Simulation summary

capacitor at V = 0 (film: wurtzite Al0.67Sc0.33N (0001), both electrodes: TiN (111) with Ti termination), d = 8 cation planes, chain-ordered alloy, rock-salt TiN strained to the film, ideal abrupt interfaces, one domain, Nb for the metal of the first electrode plane at the top interface, polarized away from the top interface
functional: r2SCAN+rVV10
remark: not checked against measurements; the electrode is strained by up to 5.6%
top-interface electron barrier change from the unmodified interface: -0.01 eV

MFM capacitor at V = 0 (film: Pca21 HfO2 (001), both electrodes: W (110)), 8 cation planes thick, bcc W strained to fit the film, abrupt single-domain model, polarization counted from cubic fluorite, with 1 O removed for each outermost cation at its top interface, polarized away from the top interface
functional: r2SCAN+rVV10
remark: not checked against measurements
E⊥ in the film (normal to the film plane, negative if opposing P): 3.7 MV/cm

V_O with added F near the a-HfO2/a-Al2O3 interface, a-HfO2 side of interface 1, d = 0.9 Å
functional: HSE06
remark: one site in one model; a nearby site is lower; a lower state of another sort isn't counted; not checked against measurements
energy gain on capture of a free F atom (positive if bound) without change of the charge state +1: 7.11 eV

SiO2(101) (α-cristobalite, single SiOH: 4.9 nm⁻²), C atom (bonded to 2 H, C and Al; C-C 1.54 Å, C-Al 1.97 Å) of intact adsorbed AlEt2Cl, 0.61 nm⁻² coverage
functional: PBEsol ΔSCF on r2SCAN+rVV10 geometries
remark: not checked against measurements
core-level C 1s binding-energy shift (relative to C bonded to 2 H, C and Al in gaseous AlEt2Cl): -0.85 eV

α-Al2O3 in R-3c, La on Al's site next to interstitial O, charge +2, spin 1, about C1 symmetry, nucleus: O with 1 O at 1.32 Å, 1 Al at 1.79 Å and 1 La at 2.52 Å, part of the defect, 3.96 Å from the atom with the most spin
functional: r2SCAN on HSE06 geometries
remark: in a test radical the isotropic part was over 25% off the all-electron value
¹⁷O Fermi contact term: -30.8 MHz
axial component of the ¹⁷O hyperfine tensor, (A∥ − A_iso)/2: -41.8 MHz

gas-phase addition reaction Ru[C(CH2)3](CO)2 + PH3 → RuH(PH2)[C(CH2)3](CO)2, tmm: trimethylenemethane
functional: PW6B95-D3(BJ)//ωB97X-D3(BJ)
remark: the same calculation in ωB97M-V missed its lab check on transition metals' reaction enthalpies; a species has a lower, rearranged form; a species is a high-lying triplet, not what would really form
298 K reaction enthalpy: 95.7 kJ mol⁻¹

bare WC(0001), ending in W, ordered monolayer of the phosphonic acid C18H39O3P (R-PO(OH)2 → RPO3H* + ½ H2, R = octadecyl)
functional: optB88-vdW on rev-vdW-DF2 geometries
remark: not checked against measurements; a small difference, which magnifies errors
reaction energy ΔEr per molecule inserted into the monolayer (from 3.42 to 3.90 molecules/nm², negative if downhill): -5.5 eV
reaction energy ΔEr per molecule inserted into the monolayer (from 3.90 to 4.55 molecules/nm², negative if downhill): -6.8 eV

adsorbed Mn 6-mer on O-modified Ru(0001) (2×2 adlayer, θ = 1/4, hcp threefold sites), lowest total energy among the structures sampled, no cluster-surface reaction
functional: r2SCAN+rVV10
remark: this method missed its lab check; a larger cell may hold a lower, longer shape; rests on an intact structure that is metastable against reacting with the surface; the slab's magnetism may be an artefact
Eb/n relative to isolated adatoms (positive = attractive): 0.17 eV
energy to remove one atom from the cluster as an isolated adatom: 0.00 eV
cohesive energy per atom of the adsorbed cluster, including its bonding to the surface, vs. free atoms (positive = bound): 3.39 eV
energy to split into supported clusters of 4 and 2 atoms: -0.21 eV
energy to split into supported clusters of 3 and 3 atoms: -0.37 eV